Simulation summary

Crystal  Symmetry  Theory  Elastic stiffness coefficient c13 [GPa]  Elastic stiffness coefficient c33 [GPa]  Elastic stiffness coefficient c44 [GPa]
TiSi₂C₃  I4̄m2  PBE  129.4  319.4  72.85